DFT results

compound; system; method; remark; result
amorphous In-Ga-Zn oxide (In:Ga:Zn = 2:3:1); "In atom (neighbours O at 2.08, 2.20, 2.25, 2.32, 2.33 and 2.34 Å; nearest metal Ga at 3.04 Å; 4.57 Å from the defect) at an O vacancy (charge +1; the missing O was bonded to 2 In and 2 Ga; nearest metals Ga at 1.9 Å, In at 2.3 Å, Ga at 2.5 Å, In at 2.8 Å and In at 3.6 Å)"; HSE06 on r²SCAN geometries; "a learned potential made the glass; it may ionize in a larger cell; this form is never the stable one in HSE06"; "net s spin on the atom (in its PAW sphere) 0.002 electrons; net p spin on the atom (in its PAW sphere) 0.001 electrons; net d spin on the atom (in its PAW sphere) 0.000 electrons"
a-InGaZnO4; "In atom (neighbours O at 2.12, 2.13, 2.18 and 2.24 Å; nearest metal Ga at 2.79 Å; 1.79 Å from the defect) with the most spin in its sphere at an O vacancy holding one H (charge 0; as H on metal; the missing O was bonded to 1 In, 1 Ga and 1 Zn; nearest metals Ga at 1.6 Å, In at 1.8 Å, Ga at 2.6 Å, Ga at 3.5 Å and Ga at 3.6 Å)"; LAK on r²SCAN geometries; "a learned potential made the glass; the structure isn't a minimum in HSE06; this form is never the stable one in HSE06"; "net s spin on the atom (in its PAW sphere) 0.075 electrons; net p spin on the atom (in its PAW sphere) 0.085 electrons; net d spin on the atom (in its PAW sphere) 0.009 electrons"
amorphous multicomponent oxide with In, Ga and Zn cations in a mole ratio of 5:1:6; "Zn atom (neighbours O at 1.95, 1.99, 2.04 and 2.44 Å; nearest metal Zn at 2.97 Å; 1.84 Å from the defect) at an O vacancy (charge +1; the missing O was bonded to 4 Zn; nearest metals Zn at 1.8 Å, Zn at 1.8 Å, Zn at 1.9 Å, Zn at 2.1 Å and Ga at 3.4 Å)"; HSE06 on r²SCAN geometries; "a learned potential made the glass; it may ionize in a larger cell; this form is never the stable one in HSE06"; "net s spin on the atom (in its PAW sphere) 0.035 electrons; net p spin on the atom (in its PAW sphere) 0.034 electrons; net d spin on the atom (in its PAW sphere) 0.006 electrons"
amorphous multicomponent oxide with In, Ga and Zn cations in a mole ratio of 1:4:1; "Ga atom (neighbours O at 1.78, 1.82 and 1.83 Å; nearest metal Ga at 3.18 Å; 2.06 Å from the defect) at an O vacancy (charge +1; the missing O was bonded to 3 Ga; nearest metals Ga at 1.7 Å, Ga at 2.1 Å, Ga at 2.4 Å, Ga at 3.4 Å and In at 3.6 Å)"; r²SCAN; "a learned potential made the glass; this form is never the stable one in HSE06"; "net s spin on the atom (in its PAW sphere) 0.045 electrons; net p spin on the atom (in its PAW sphere) 0.058 electrons; net d spin on the atom (in its PAW sphere) 0.008 electrons"
Ga-Zn-O in the amorphous phase (Ga:Zn at. ratio 1:5); "H atom (neighbours Zn at 1.72 Å (which has 3 O); nearest O at 2.41 and 2.43 Å) with the most spin in its sphere at an O vacancy holding two H (charge +1; as two H on metals; the missing O was bonded to 2 Ga and 1 Zn; nearest metals Ga at 1.7 Å, Zn at 1.8 Å, Ga at 2.9 Å, Zn at 3.5 Å and Zn at 3.5 Å)"; r²SCAN; "a learned potential made the glass; this form is never the stable one in HSE06"; net s spin on the atom (in its PAW sphere) 0.215 electrons
In-Ga-O in the amorphous phase (In:Ga at. ratio 3:1); "O atom (neighbours In at 2.08 Å (which has 4 O), In at 2.09 Å (4 O), In at 2.18 Å (6 O); 2.89 Å from the defect) at an O vacancy holding one H (charge 0; as H on metal; the missing O was bonded to 2 In and 1 Ga; nearest metals In at 2.0 Å, In at 2.1 Å, In at 3.4 Å, In at 3.5 Å and In at 3.7 Å)"; HSE06 on r²SCAN geometries; "a learned potential made the glass; this form is never the stable one in HSE06"; "net s spin on the atom (in its PAW sphere) 0.012 electrons; net p spin on the atom (in its PAW sphere) 0.132 electrons"
amorphous multicomponent oxide with In, Ga and Zn cations in a mole ratio of 1:3:2; "O atom (neighbours Ga at 1.83 Å (which has 4 O), Ga at 1.88 Å (3 O), Ga at 1.90 Å (4 O); 3.08 Å from the defect) at an O vacancy holding one H (charge 0; as H on metal; the missing O was bonded to 3 Ga; nearest metals Ga at 1.9 Å, Ga at 1.9 Å, Ga at 2.0 Å, Ga at 3.3 Å and Ga at 3.3 Å)"; HSE06 on r²SCAN geometries; "a learned potential made the glass; it may ionize in a larger cell; this form is never the stable one in HSE06"; "net s spin on the atom (in its PAW sphere) 0.009 electrons; net p spin on the atom (in its PAW sphere) 0.038 electrons"
amorphous In-Ga-Zn oxide (In:Ga:Zn = 1:2:1); "Zn atom (neighbours O at 1.94, 1.96, 1.97 and 2.31 Å; H at 1.69 Å; nearest metal Zn at 3.10 Å; 1.69 Å from the defect) at interstitial H (charge 0; as H on metal; nearest metals Zn at 1.7 Å, Zn at 2.6 Å, Ga at 2.9 Å, Ga at 3.2 Å and Zn at 3.3 Å)"; r²SCAN; "a learned potential made the glass; the structure isn't a minimum in HSE06; this form is never the stable one in HSE06"; "net s spin on the atom (in its PAW sphere) -0.002 electrons; net p spin on the atom (in its PAW sphere) 0.024 electrons; net d spin on the atom (in its PAW sphere) 0.068 electrons"
In-Zn-O in the amorphous phase (In:Zn at. ratio 1:2); "In atom (neighbours O at 2.08, 2.09, 2.11, 2.17 and 2.20 Å; nearest metal Zn at 3.05 Å; 4.82 Å from the defect) at an O vacancy (charge +1; the missing O was bonded to 2 In and 2 Zn; nearest metals In at 2.0 Å, Zn at 2.3 Å, Zn at 2.5 Å, In at 2.7 Å and Zn at 3.2 Å)"; r²SCAN; "a learned potential made the glass; it may ionize in a larger cell; this form is never the stable one in HSE06"; "net s spin on the atom (in its PAW sphere) 0.002 electrons; net p spin on the atom (in its PAW sphere) 0.001 electrons; net d spin on the atom (in its PAW sphere) 0.001 electrons"
amorphous Ga-Zn oxide (Ga:Zn = 1:2); "O atom (neighbours Ga at 1.86 Å (which has 3 O), Zn at 2.01 Å (4 O), Zn at 2.02 Å (4 O), Zn at 2.05 Å (4 O); 3.18 Å from the defect) at an O vacancy (charge +1; the missing O was bonded to 3 Ga; nearest metals Ga at 1.6 Å, Ga at 1.9 Å, Ga at 2.4 Å, Zn at 3.5 Å and Zn at 3.7 Å)"; r²SCAN; "a learned potential made the glass; this form is never the stable one in HSE06"; "net s spin on the atom (in its PAW sphere) 0.005 electrons; net p spin on the atom (in its PAW sphere) 0.082 electrons"
amorphous multicomponent oxide with In, Ga and Zn cations in a mole ratio of 5:1:3; "O atom (neighbours Zn at 2.03 Å (which has 4 O), Zn at 2.06 Å (4 O), In at 2.24 Å (5 O), In at 2.26 Å (5 O); 2.94 Å from the defect) at an O vacancy (charge +1; the missing O was bonded to 4 In; nearest metals In at 2.0 Å, In at 2.0 Å, In at 2.3 Å, In at 3.6 Å and In at 3.7 Å)"; HSE06 on r²SCAN geometries; "a learned potential made the glass; it may ionize in a larger cell; this form is never the stable one in HSE06"; "net s spin on the atom (in its PAW sphere) 0.004 electrons; net p spin on the atom (in its PAW sphere) 0.034 electrons"
In-Zn-O in the amorphous phase (In:Zn at. ratio 1:3); "Zn atom (neighbours O at 1.89, 1.99, 2.06 and 2.09 Å; nearest metal In at 2.99 Å; 3.25 Å from the defect) at an O vacancy holding two H (charge +1; as two H on metals; the missing O was bonded to 2 In and 2 Zn; nearest metals Zn at 1.8 Å, Zn at 2.4 Å, In at 2.5 Å, In at 2.6 Å and Zn at 2.7 Å)"; HSE06 on r²SCAN geometries; "a learned potential made the glass; the structure isn't a minimum in HSE06; this form is never the stable one in HSE06"; "net s spin on the atom (in its PAW sphere) -0.001 electrons; net p spin on the atom (in its PAW sphere) -0.002 electrons; net d spin on the atom (in its PAW sphere) 0.002 electrons"
amorphous In-Ga-Zn oxide (In:Ga:Zn = 4:2:3); "O atom (neighbours Zn at 2.00 Å (which has 4 O), Zn at 2.01 Å (4 O), Zn at 2.05 Å (4 O), In at 2.06 Å (4 O); 2.7 Å from the defect) at an O vacancy (charge +1; the missing O was bonded to 3 In; nearest metals In at 2.1 Å, In at 2.1 Å, In at 2.5 Å, Zn at 2.9 Å and In at 3.3 Å)"; HSE06 on r²SCAN geometries; "a learned potential made the glass; it may ionize in a larger cell; this form is never the stable one in HSE06"; "net s spin on the atom (in its PAW sphere) 0.011 electrons; net p spin on the atom (in its PAW sphere) 0.071 electrons"
amorphous multicomponent oxide with In, Ga and Zn cations in a mole ratio of 2:1:3; "In atom (neighbours O at 2.08, 2.10, 2.14, 2.19 and 2.20 Å; nearest metal In at 3.13 Å; 2.27 Å from the defect) at an O vacancy (charge +1; the missing O was bonded to 2 In and 1 Zn; nearest metals In at 2.1 Å, In at 2.3 Å, Zn at 2.3 Å, In at 3.0 Å and In at 3.2 Å)"; LAK on r²SCAN geometries; "a learned potential made the glass; this form is never the stable one in HSE06"; "net s spin on the atom (in its PAW sphere) 0.001 electrons; net p spin on the atom (in its PAW sphere) 0.002 electrons; net d spin on the atom (in its PAW sphere) 0.005 electrons"
amorphous multicomponent oxide with In, Ga and Zn cations in a mole ratio of 3:1:1; "In atom (neighbours O at 2.09, 2.10, 2.16, 2.17 and 2.17 Å; nearest metal In at 3.22 Å; 2.23 Å from the defect) at an O vacancy (charge +1; the missing O was bonded to 2 In and 1 Ga; nearest metals Ga at 1.9 Å, In at 2.2 Å, In at 2.6 Å, In at 3.5 Å and In at 3.7 Å)"; LAK on r²SCAN geometries; "a learned potential made the glass; it may ionize in a larger cell; this form is never the stable one in HSE06"; "net s spin on the atom (in its PAW sphere) 0.006 electrons; net p spin on the atom (in its PAW sphere) 0.003 electrons; net d spin on the atom (in its PAW sphere) 0.004 electrons"
In-Zn-O in the amorphous phase (In:Zn at. ratio 2:1); "In atom (neighbours O at 2.08, 2.09 and 2.10 Å; nearest metal Zn at 3.19 Å; 1.75 Å from the defect) with the most spin in its sphere at an O vacancy (charge +1; the missing O was bonded to 4 In; nearest metals In at 1.7 Å, In at 2.4 Å, In at 2.5 Å, In at 2.8 Å and Zn at 3.6 Å)"; LAK on r²SCAN geometries; "a learned potential made the glass; it may ionize in a larger cell; this form is never the stable one in HSE06"; "net s spin on the atom (in its PAW sphere) 0.129 electrons; net p spin on the atom (in its PAW sphere) 0.092 electrons; net d spin on the atom (in its PAW sphere) -0.004 electrons"
amorphous In-Ga-Zn oxide (In:Ga:Zn = 2:1:2); "O atom (neighbours Ga at 1.87 Å (which has 3 O), Zn at 2.01 Å (4 O), In at 2.22 Å (5 O), Ga at 2.23 Å (5 O); 2.87 Å from the defect) at an O vacancy (charge +1; the missing O was bonded to 2 Ga and 1 Zn; nearest metals Ga at 1.7 Å, Zn at 2.0 Å, Ga at 2.3 Å, Zn at 3.0 Å and In at 3.1 Å)"; HSE06 on r²SCAN geometries; "a learned potential made the glass; it may ionize in a larger cell; this form is never the stable one in HSE06"; "net s spin on the atom (in its PAW sphere) 0.009 electrons; net p spin on the atom (in its PAW sphere) 0.043 electrons"
amorphous In-Ga-Zn oxide (In:Ga:Zn = 1:1:2); "O atom (neighbours Zn at 1.95 Å (which has 3 O), Zn at 1.98 Å (3 O), In at 2.18 Å (6 O), In at 2.23 Å (5 O); 2.84 Å from the defect) at an O vacancy (charge +1; the missing O was bonded to 1 In, 1 Ga and 2 Zn; nearest metals Zn at 1.9 Å, Zn at 1.9 Å, In at 2.2 Å, Ga at 2.9 Å and Ga at 3.6 Å)"; HSE06 on r²SCAN geometries; "a learned potential made the glass; it may ionize in a larger cell; this form is never the stable one in HSE06"; "net s spin on the atom (in its PAW sphere) 0.007 electrons; net p spin on the atom (in its PAW sphere) 0.049 electrons"
Ga-Zn-O in the amorphous phase (Ga:Zn at. ratio 5:1); "Ga atom (neighbours O at 1.84, 1.87, 1.91, 1.97 and 2.08 Å; nearest metal Ga at 2.89 Å; 4.48 Å from the defect) at an O vacancy (charge +1; the missing O was bonded to 1 Ga and 2 Zn; nearest metals Ga at 1.9 Å, Zn at 2.3 Å, Zn at 2.5 Å, Ga at 3.3 Å and Ga at 3.5 Å)"; HSE06 on r²SCAN geometries; "a learned potential made the glass; this form is never the stable one in HSE06"; "net s spin on the atom (in its PAW sphere) 0.002 electrons; net p spin on the atom (in its PAW sphere) 0.002 electrons; net d spin on the atom (in its PAW sphere) 0.001 electrons"
amorphous In-Ga-Zn oxide (In:Ga:Zn = 3:2:1); "O atom (neighbours Ga at 1.87 Å (which has 3 O), Ga at 1.87 Å (4 O), Zn at 1.93 Å (4 O); 3.17 Å from the defect) at an O vacancy (charge +1; the missing O was bonded to 1 In, 1 Ga and 1 Zn; nearest metals Ga at 1.9 Å, Zn at 2.5 Å, In at 2.6 Å, In at 3.1 Å and Ga at 3.4 Å)"; LAK on r²SCAN geometries; "a learned potential made the glass; it may ionize in a larger cell; this form is never the stable one in HSE06"; "net s spin on the atom (in its PAW sphere) 0.006 electrons; net p spin on the atom (in its PAW sphere) 0.048 electrons"
a-Ga2O3; "Ga atom (neighbours O at 1.82, 1.83, 1.84 and 1.96 Å; nearest metal Ga at 2.79 Å; 2.94 Å from the defect) at interstitial H (charge 0; as unbonded H; nearest metals Ga at 2.4 Å, Ga at 2.7 Å, Ga at 2.8 Å, Ga at 2.9 Å and Ga at 3.0 Å)"; HSE06 on r²SCAN geometries; "a learned potential made the glass; this form is never the stable one in HSE06"; "net s spin on the atom (in its PAW sphere) -0.001 electrons; net p spin on the atom (in its PAW sphere) -0.001 electrons; net d spin on the atom (in its PAW sphere) 0.000 electrons"
amorphous multicomponent oxide with In, Ga and Zn cations in a mole ratio of 1:3:6; "Zn atom (neighbours O at 1.94, 1.96, 1.99 and 2.03 Å; H at 1.81 Å; nearest metal Zn at 2.84 Å; 1.81 Å from the defect) at interstitial H (charge 0; as H on metal; nearest metals Zn at 1.8 Å, Zn at 2.4 Å, Ga at 2.7 Å, Ga at 2.8 Å and In at 3.3 Å)"; LAK on r²SCAN geometries; "a learned potential made the glass; the structure isn't a minimum in HSE06; this form is never the stable one in HSE06"; "net s spin on the atom (in its PAW sphere) -0.012 electrons; net p spin on the atom (in its PAW sphere) -0.003 electrons; net d spin on the atom (in its PAW sphere) 0.076 electrons"
In-Zn-O in the amorphous phase (In:Zn at. ratio 1:1); "O atom (neighbours In at 2.11 Å (which has 4 O), In at 2.17 Å (5 O), In at 2.21 Å (6 O), In at 2.53 Å (4 O); 3.21 Å from the defect) at an O vacancy (charge +1; the missing O was bonded to 3 In and 1 Zn; nearest metals In at 2.1 Å, In at 2.5 Å, Zn at 2.6 Å, In at 2.9 Å and Zn at 3.4 Å)"; LAK on r²SCAN geometries; "a learned potential made the glass; it may ionize in a larger cell; this form is never the stable one in HSE06"; "net s spin on the atom (in its PAW sphere) 0.011 electrons; net p spin on the atom (in its PAW sphere) 0.061 electrons"
amorphous multicomponent oxide with In, Ga and Zn cations in a mole ratio of 4:1:1; "In atom (neighbours O at 2.10, 2.12, 2.14, 2.22, 2.26 and 2.28 Å; nearest metal Ga at 2.93 Å; 4.94 Å from the defect) at an O vacancy (charge +1; the missing O was bonded to 3 In and 1 Zn; nearest metals In at 2.0 Å, In at 2.3 Å, Zn at 2.4 Å, In at 2.4 Å and Zn at 3.2 Å)"; HSE06 on r²SCAN geometries; "a learned potential made the glass; it may ionize in a larger cell; this form is never the stable one in HSE06"; "net s spin on the atom (in its PAW sphere) 0.003 electrons; net p spin on the atom (in its PAW sphere) 0.002 electrons; net d spin on the atom (in its PAW sphere) 0.000 electrons"
In-Zn-O in the amorphous phase (In:Zn at. ratio 1:5); "Zn atom (neighbours O at 1.86, 1.94 and 1.98 Å; nearest metal Zn at 2.62 Å; 2.21 Å from the defect) at an O vacancy holding one H (charge 0; as H on metal; the missing O was bonded to 1 In and 2 Zn; nearest metals In at 1.7 Å, Zn at 2.2 Å, Zn at 2.5 Å, Zn at 2.6 Å and Zn at 3.1 Å)"; LAK on r²SCAN geometries; "a learned potential made the glass; this form is never the stable one in HSE06"; "net s spin on the atom (in its PAW sphere) 0.001 electrons; net p spin on the atom (in its PAW sphere) 0.020 electrons; net d spin on the atom (in its PAW sphere) 0.019 electrons"
In-Ga-O in the amorphous phase (In:Ga at. ratio 1:2); "In atom (neighbours O at 2.08, 2.09, 2.21, 2.27, 2.27 and 2.41 Å; nearest metal Ga at 3.09 Å; 4.67 Å from the defect) at an O vacancy (charge +1; the missing O was bonded to 1 In and 2 Ga; nearest metals In at 2.1 Å, Ga at 2.3 Å, Ga at 2.4 Å, In at 3.1 Å and Ga at 3.5 Å)"; LAK on r²SCAN geometries; "a learned potential made the glass; this form is never the stable one in HSE06"; "net s spin on the atom (in its PAW sphere) 0.002 electrons; net p spin on the atom (in its PAW sphere) 0.000 electrons; net d spin on the atom (in its PAW sphere) 0.001 electrons"
Ga-Zn-O in the amorphous phase (Ga:Zn at. ratio 1:1); "O atom (neighbours Ga at 1.75 Å (which has 3 O), Ga at 1.78 Å (4 O); 3.68 Å from the defect) at an O vacancy holding one H (charge 0; as H on metal; the missing O was bonded to 2 Ga and 2 Zn; nearest metals Zn at 1.9 Å, Ga at 2.1 Å, Ga at 2.1 Å, Zn at 2.3 Å and Zn at 3.2 Å)"; HSE06 on r²SCAN geometries; "a learned potential made the glass; this form is never the stable one in HSE06"; "net s spin on the atom (in its PAW sphere) 0.003 electrons; net p spin on the atom (in its PAW sphere) 0.132 electrons"
amorphous Ga-Zn oxide (Ga:Zn = 2:1); "Ga atom (neighbours O at 1.85, 1.85, 1.86 and 1.87 Å; nearest metal Zn at 2.82 Å; 7.81 Å from the defect) at an O vacancy holding one H (charge 0; as H on metal; the missing O was bonded to 2 Ga and 1 Zn; nearest metals Ga at 1.9 Å, Ga at 2.0 Å, Zn at 2.1 Å, Ga at 2.6 Å and Zn at 3.1 Å)"; LAK on r²SCAN geometries; "a learned potential made the glass; this form is never the stable one in HSE06"; "net s spin on the atom (in its PAW sphere) 0.004 electrons; net p spin on the atom (in its PAW sphere) 0.005 electrons; net d spin on the atom (in its PAW sphere) 0.001 electrons"